Q: What does r2SCAN give for intermetallic NbTcAl in Cmcm, orthorhombic?
A: The formation energy is -0.4 eV/atom.

Q: What does r2SCAN give for dimolybdenum carbide (Mo2C) in P-3m1, trigonal?
A: The bulk modulus is 284 GPa.
In experiments on Mo2C (phase not stated), the bulk modulus is 307 GPa.

Q: What does r2SCAN+U give for the iron hafnium fluoride FeHfF6 in P-1, triclinic?
A: The largest atomic moment is 3.49 μB, the magnetisation is 0.00 T and the lead of parallel spins over the best other order is -1 meV per magnetic atom.

Q: What does r2SCAN give for CaPtSn in Pnma?
A: The density is 8.75 g/cm³, the energy above competing phases is -90 meV/atom, the cohesive energy is 4.68 eV/atom and the states at Fermi level is 0.38 per eV per atom.